Computed values

At the HSE06 + spin-orbit coupling level, valence-band holes in CuAu-I AlInAs2 shows a largest ratio of power factor to scattering time at 300 K of 7.2 ×10¹⁰ W/(m K² s), a largest ratio of power factor to scattering time at 600 K of 27 ×10¹⁰ W/(m K² s) and a largest ratio of power factor to scattering time at 900 K of 56 ×10¹⁰ W/(m K² s).
At the HSE06 + spin-orbit coupling level, valence-band holes in orthorhombic MgB12C2 shows a largest ratio of power factor to scattering time at 300 K of 21 ×10¹⁰ W/(m K² s), a largest ratio of power factor to scattering time at 600 K of 56 ×10¹⁰ W/(m K² s) and a largest ratio of power factor to scattering time at 900 K of 83 ×10¹⁰ W/(m K² s).
At the HSE06 + spin-orbit coupling level, valence-band holes in barium magnesium copper phosphide Ba3Mg2Cu2P4 (P-3m1) shows a largest ratio of power factor to scattering time at 300 K of 6.7 ×10¹⁰ W/(m K² s), a largest ratio of power factor to scattering time at 600 K of 14 ×10¹⁰ W/(m K² s) and a largest ratio of power factor to scattering time at 900 K of 22 ×10¹⁰ W/(m K² s).
According to HSE06 + spin-orbit coupling, negative charge carriers (e⁻) in Pb2NaIO6 (P21/c) has a largest ratio of power factor to scattering time at 300 K of 4.0 ×10¹⁰ W/(m K² s), a largest ratio of power factor to scattering time at 600 K of 11 ×10¹⁰ W/(m K² s) and a largest ratio of power factor to scattering time at 900 K of 18 ×10¹⁰ W/(m K² s).
According to r²SCAN + spin-orbit coupling, valence-band holes in palladium zinc selenide Pd5ZnSe (P4/mmm) (remark: The undoped crystal's own electrons and holes change the coefficient by 10 μV/K or more up to 10²¹ per cm³ at 300 K, up to 10²¹ at 600 K and up to 10²¹ at 900 K, and the second set's often at heavier doping and lower temperature too. Those values hang on the overlap, and on giving electrons and holes the same relaxation time. r2SCAN can close a real gap. HSE06 gives these bands no gap) has a largest ratio of power factor to scattering time at 300 K of 3.5 ×10¹⁰ W/(m K² s), a largest ratio of power factor to scattering time at 600 K of 13 ×10¹⁰ W/(m K² s) and a largest ratio of power factor to scattering time at 900 K of 24 ×10¹⁰ W/(m K² s).
According to r²SCAN + spin-orbit coupling, valence-band holes in rubidium neodymium oxide RbNdO2 (R-3m) has a largest ratio of power factor to scattering time at 300 K of 49 ×10¹⁰ W/(m K² s), a largest ratio of power factor to scattering time at 600 K of 53 ×10¹⁰ W/(m K² s) and a largest ratio of power factor to scattering time at 900 K of 51 ×10¹⁰ W/(m K² s).
At the r²SCAN + spin-orbit coupling level, valence-band holes in cubic SrSi2 (remark: The undoped crystal's own electrons and holes change the coefficient by 10 μV/K or more up to 10²⁰ per cm³ at 300 K, up to 10²⁰ at 600 K and up to 10²⁰ at 900 K, and the second set's often at heavier doping and lower temperature too. Those values hang on the overlap, and on giving electrons and holes the same relaxation time. r2SCAN can close a real gap. HSE06 gives these bands a gap of 0.05 eV) shows a largest ratio of power factor to scattering time at 300 K of 11 ×10¹⁰ W/(m K² s), a largest ratio of power factor to scattering time at 600 K of 25 ×10¹⁰ W/(m K² s) and a largest ratio of power factor to scattering time at 900 K of 30 ×10¹⁰ W/(m K² s).
According to HSE06 + spin-orbit coupling, valence-band holes in GeNb3S6 (P63/mcm) has a largest ratio of power factor to scattering time at 300 K of 1.5 ×10¹⁰ W/(m K² s), a largest ratio of power factor to scattering time at 600 K of 5.8 ×10¹⁰ W/(m K² s) and a largest ratio of power factor to scattering time at 900 K of 12 ×10¹⁰ W/(m K² s).
At the r²SCAN + spin-orbit coupling level, valence-band holes in bismuth gallium chloride BiGaCl4 (C2/c) shows a largest ratio of power factor to scattering time at 300 K of 6.6 ×10¹⁰ W/(m K² s), a largest ratio of power factor to scattering time at 600 K of 7.1 ×10¹⁰ W/(m K² s) and a largest ratio of power factor to scattering time at 900 K of 5.7 ×10¹⁰ W/(m K² s).
According to r²SCAN + spin-orbit coupling, negative charge carriers (e⁻) in La5B4N9 (Pbcm) has a largest ratio of power factor to scattering time at 300 K of 9.3 ×10¹⁰ W/(m K² s), a largest ratio of power factor to scattering time at 600 K of 16 ×10¹⁰ W/(m K² s) and a largest ratio of power factor to scattering time at 900 K of 20 ×10¹⁰ W/(m K² s).
At the HSE06 + spin-orbit coupling level, negative charge carriers (e⁻) in Al(OH)2Br·2H2O (C2/c) shows a largest ratio of power factor to scattering time at 300 K of 2.7 ×10¹⁰ W/(m K² s), a largest ratio of power factor to scattering time at 600 K of 7.6 ×10¹⁰ W/(m K² s) and a largest ratio of power factor to scattering time at 900 K of 14 ×10¹⁰ W/(m K² s).
At the HSE06 + spin-orbit coupling level, negative charge carriers (e⁻) in lutetium aluminum carbide LuAl3C3 (P63/mmc) shows a largest ratio of power factor to scattering time at 300 K of 10 ×10¹⁰ W/(m K² s), a largest ratio of power factor to scattering time at 600 K of 29 ×10¹⁰ W/(m K² s) and a largest ratio of power factor to scattering time at 900 K of 54 ×10¹⁰ W/(m K² s).